Computed values

1. the gas-phase reaction CH3CHCO → CH2CHCO + H: a collision-limit estimate on r2SCAN-D4//PBE0-D3(BJ) with Lindemann falloff (remark: not checked against measurements) log10 of an upper bound on the rate constant in s⁻¹ (300 °C, in 100 Pa of N2) -15.5
2. supported Al_2 cluster on θ-TaN(0001) terminated by a complete NH layer at the next N positions, unreacted with the surface: PBEsol (remark: the same calculation in r2SCAN+rVV10 missed its lab check; an idealized termination) energy of the heaped or upright form less the flat-lying form 1.30 eV
3. Al(NMe2)3 adsorbed on bare NiAl(110), coverage 1.08 per nm², intact: rev-vdW-DF2 (remark: the same calculation in r2SCAN+rVV10 missed its lab check; counts from the monomer, though the vapour can be largely dimers) adsorption energy (negative if bound) -2.57 eV
4. copper (Cu) in #225, unsupported (110) film with a thickness of 2.28 nm, made, 18 atomic layers, 300 K, current along [1-10]: r2SCAN (remark: not checked against measurements) ballistic conductance per width 34.1 G₀/nm, ballistic conductance per cross-sectional area 1.16 ×10¹⁵ S/m², ratio to the bulk's ballistic conductance per area 0.988, ratio to the bulk's conductivity (at the same constant relaxation time) 0.936
5. hexagonal ZnO (P63mc) in which F substitutes for 1.39% of the O (dopant concentration 5.9×10²⁰ cm⁻³), periodic array of neutral dopants, at the undoped r2SCAN lattice: r2SCAN (remark: not checked against measurements) mean linear lattice strain if the cell were freed 0.136 %, lattice strain along c if the cell were freed 0.176 %, lattice strain perpendicular to c if the cell were freed 0.116 %, linear lattice strain per dopant density 2.31 Å³, calculated change in the band gap from the dopants' lattice strain alone -0.007 eV
6. amorphous InGaO_x (In/Ga = 1/5), Ga atom (bonded to 4 O at 1.82 to 1.85 Å) (the lower in coupling of 2 such), defect-free, quenched sample 2: r2SCAN (remark: such values missed their lab check; a learned potential made the glass) quadrupole coupling C_Q of ⁷¹Ga -9.4 MHz, field-gradient asymmetry η 0.70
7. amorphous In-Ga-Zn oxide (In:Ga:Zn = 10:1:1), O atom (bonded to 3 In and 1 Zn at 2.04 to 2.26 Å), defect-free, quenched sample 4: r2SCAN (remark: such values missed their lab check; a learned potential made the glass) quadrupole coupling C_Q of ¹⁷O 1.68 MHz, field-gradient asymmetry η 0.73
8. Al(acac)I adsorbed on Al/Ir-terminated IrAl(110), acac: acetylacetonate: RPBE//rev-vdW-DF2 (remark: the same calculation in rev-vdW-DF2 missed its lab check) formation energy (against Al(s), CH4(g), H2O(g), HI(g) and H2(g)) 3.04 eV
9. cubic Sc2O3 in Ia-3, vacancy of O next to a vacancy of O, charge 0: r2SCAN (remark: leaves out electrons in basins with no nucleus) Bader charge of Sc (one atom 1.5 Å from the defect's centre) 1.56 e, Bader charge of Sc (mean over 2 atoms 2.8 Å from the defect's centre, the lower in value of 2 sorts there) 1.81 e, Bader charge of Sc (mean over 2 atoms 2.8 Å from the defect's centre, the higher in value of 2 sorts there) 1.89 e, Bader charge of O (one atom 3.0 Å from the defect's centre) -1.39 e, Bader charge of O (mean over 2 atoms 3.2 Å from the defect's centre) -1.40 e, Bader charge of O (mean over 2 atoms 3.3 Å from the defect's centre) -1.40 e
10. 4-layer MoS2 film with an AbA/BcB/AbA/BaB stacking sequence, sites lettered from the bottom, anions in capitals: LDA (remark: not checked against measurements) valence band maximum relative to the vacuum above -5.402 eV, conduction band minimum relative to the vacuum above -4.562 eV
11. nickel monosilicide (NiSi) in #62, In on the Si site (In_Si): PBEsol (remark: not checked against measurements) formation energy relative to that of In's most stable site (extreme Ni-rich limit, where a native defect costs no energy) 0.00 eV, formation energy relative to that of In's most stable site (extreme Si-rich limit, where a native defect costs no energy) 0.19 eV, formation energy relative to that of In's most stable site (chemical potentials midway between their two extremes) 0.00 eV
12. single Cu adatom at an A step (with a square microfacet) of fcc Co(111): transition-state theory on RPBE (remark: the same calculation in r2SCAN+rVV10 missed its lab check on barriers) rate per path of hopping along the step's foot (25 °C) 1.8e+08 s⁻¹, rate per path of hopping along the step's foot (100 °C) 1.3e+09 s⁻¹, rate per path of hopping along the step's foot (250 °C) 1.3e+10 s⁻¹, rate per path of hopping along the step's foot (400 °C) 4.4e+10 s⁻¹
13. CH3CH(CH3)C(CH3)CH3* → CH3C(CH3)C(CH3)CH3* + H* on Ru(10-15): rev-vdW-DF2 (remark: not checked against measurements) reaction energy (each species adsorbed separately) -0.72 eV
14. aqueous [In(C9H6NO)(H2O)4]²⁺, octahedral, singlet, ligand bound by 1 phenolic O and 1 ring N; ligand, in any protonation state: 8-hydroxyquinolinate: ωB97M-V/SMD//B3LYP-D4 with 12 explicit outer waters total intrinsic atomic orbital charge on the outer waters 0.60 e
15. O-vacancy defect near the interface of an amorphous Al2O3 film on amorphous InGaZn4O7, 1.0 Å into the amorphous InGaZn4O7 from interface 1, at a site bonded to 1 Al + 2 Ga + 1 Zn: HSE06 (remark: one site in one model; shallow levels aren't counted; a lower structure may be missing) stable charge across the gap of amorphous InGaZn4O7 2 e
16. TiAl3 in I4/mmm, Hf on Al's site, the lowest of the inequivalent sites: optB86b-vdW on r2SCAN geometries (remark: not checked against measurements) solution energy (against bulk Hf and bulk Al) 0.50 eV
17. wz-GaN:Mg,Nb with 33.3% Mg and 16.7% Nb as percentages of all cation sites, stress-free, one quasi-random Ga24Mg16Nb8N48 cell: r2SCAN+rVV10 (remark: this method missed its lab check) optical permittivity perpendicular to c 5.81, optical permittivity along c 6.12
18. 4H-SiC(0001), with one H on each top Si atom, etch step (*C)3SiH + HF(g) → (*C)3SiF + H2(g) (HF replacing H), 0.98 nm² cell: HSE06-D3(BJ)//r2SCAN+rVV10 with a ωB97M-V cluster correction (remark: r2SCAN+rVV10 missed its lab check on barriers; on the hexagonally stacked one of this polytype's two terraces) activation barrier (from the adsorbed state) 1.62 eV, transition-state energy (relative to the separated reactants) 1.53 eV, reverse barrier (from the adsorbed products) 2.86 eV
19. K_i in amorphous Na2Si2O5, Fermi level at mid-gap: r2SCAN+rVV10 on r2SCAN geometries (remark: not checked against measurements; a learned potential made the glass) most stable charge state 1 e
20. ion-pair production in the gas phase (e + RuH2(CO)4 → RuH(CO)4⁺ + H⁻ + e): r2SCAN-D4//ωB97X-D3(BJ) (remark: not checked against measurements) thermochemical threshold energy at 0 K 9.48 eV
21. ligand-exchange equilibrium [TeOF2(OH)3]⁻ + HF ⇌ [TeOF3(OH)2]⁻ + H2O in water: r2SCAN-D4/SMD//B3LYP-D4 with 12 explicit outer waters (remark: not checked against measurements, and ωB97M-V/SMD's mean absolute error on binding constants is 1.8 log units) log10 of the equilibrium constant at 25 °C 2.4
22. magnesium monoxide (MgO), Ti on the Mg site (Ti_Mg), in its lowest form at each charge: HSE06 (remark: the supercell may bias an open shell's anisotropy; a doubtful electronic state; not checked against measurements) change in formation energy at a hydrostatic volume change of -1.5% (charge 0) 60 meV, change in formation energy at a hydrostatic volume change of +1.5% (charge 0) -57 meV, change in formation energy at -2% biaxial strain in the (001) plane in the most favourable orientation (charge 0) 87 meV, change in formation energy at +2% biaxial strain in the (001) plane in the most favourable orientation (charge 0) -103 meV, change in formation energy at -1% strain under uniaxial stress along [110] in the most favourable orientation (charge 0) 23 meV, change in formation energy at +1% strain under uniaxial stress along [110] in the most favourable orientation (charge 0) -25 meV
23. hydroxylated rutile SnO2(110), with 4.7 terminal OH and 4.7 bridging OH per nm², after replacing 7.0 OH per nm² by F, reaction OH(surface) + HF(g) → F(surface) + H2O(g), 1.29 nm² cell: r2SCAN+rVV10 (remark: not checked against measurements; sensitive to the slab's thickness) mean reaction energy (from zero up to this coverage) -0.09 eV, mean reaction energy (from 4.7 per nm² up to this coverage) 0.19 eV
24. rearranged bare β-Ga2O3(010) after HCl adsorption to a coverage of 10.2 nm⁻², removal of one surface atom as H2O(g), 1.37 nm² cell: RPBE//r2SCAN+rVV10 (remark: not checked against measurements; a rebuilt layer, which a real surface needn't reach; an upper bound) removal energy (at the easiest site found, with any ligands taken from the surface) -0.16 eV
25. free-standing (-111) slab of monoclinic (P21/c) ZrO2 with 3 cation layers, with 4 H2O taken up on each face per 44 Å² cell: r2SCAN on r2SCAN+rVV10 geometries (remark: the same calculation in r2SCAN+rVV10 missed its lab check) surface energy (mean of both faces, relative to the crystal and free H2O at 0 K) -0.41 J/m², energy change from the bare film (per H2O taken up, negative if favorable) -1.076 eV
26. Σ3 (111)[1-10] symmetric tilt grain boundary in fcc Rh, pulled along its normal at 0 K with the lateral lattice held, 12-site bicrystal 2.7 Å across at its narrowest with boundaries 13 Å apart, 450 eV cutoff: PBEsol (remark: not checked against measurements; usually a few % past an instability) ideal tensile strength (the highest normal stress) 42.0 GPa
27. Pt2Mo-type VNi2 in #71, (110) top surface, current in that plane and perpendicular to [1-10], single crystal with fully diffuse surfaces: r2SCAN + a Boltzmann size-effect model (remark: not checked against measurements; its bulk resistivity comes from a calculation that missed its lab check) square-wire resistivity at 295 K (5 nm wide) 103 μΩ cm, square-wire resistivity at 295 K (10 nm wide) 72.7 μΩ cm, square-wire resistivity at 295 K (20 nm wide) 57.3 μΩ cm
28. Al-doped monoclinic Hf0.5Zr0.5O2 (P21/c) with Al on 12.5% of cation sites and charge-compensating vacancies on 3.12% of O sites, clamped to the polar phase's (111) plane at -2% biaxial strain, in its own lowest orientation, one quasi-random Hf14Zr14Al4O62 cell: r2SCAN+rVV10 (remark: the monoclinic phase is strongly distorted) density 7.513 g/cm³, effective polar phonon frequency 312 cm-1
29. gas-phase dissociation CoCl2(OMe2) → CoCl(OMe2) + Cl: ωB97M-V//ωB97X-D3(BJ) (remark: not checked against measurements) bond dissociation energy at 0 K 3.79 eV
30. Au in Fm-3m, Ti on Au's site at the coherent twin boundary on (111): r2SCAN magnetic moment of Ti (on the site nearest the fault plane) 0.72 μB, magnetic moment of Ti (far from the fault) 0.71 μB
31. (101)-oriented α-cristobalite SiO2 with a single-silanol surface concentration of 4.9 × 10¹⁴ cm⁻², Mo atom (in C10H24MoN3; bonded to 3 N, and to O of the surface) of the adsorbed product of the step O-H* + Mo(NtBu)2(NMe2)2 → O-Mo(NtBu)2(NMe2)* + HNMe2, coverage 0.61 per nm²: HSE06 ΔSCF on r2SCAN+rVV10 geometries (remark: not checked against measurements; the product may have lower forms; less sure for a transition metal in a compound) core-level Mo 3d5/2 binding-energy shift (relative to Mo bonded to 4 N in gaseous Mo(NtBu)2(NMe2)2) 0.98 eV
32. gaseous EtCpH, name: 1-ethylcyclopentadiene: ωB97M-V//ωB97X-D3(BJ) C 2p share of the orbital emptied by vertical ionization 95 %, H 1s share of the orbital emptied by vertical ionization 4 %, root-mean-square radius of the orbital emptied by vertical ionization 1.8 Å